Q: What does DFT-PBEsol give for hexagonal Sc5C3N (P63mc, no. 186)?
A: The theoretical bandgap is 0.0 eV.

Task: estimate the DD-RSH-CAM result for tetragonal Al3P2As (P-4m2, no. 115).
Answer: theoretical bandgap 2.2 eV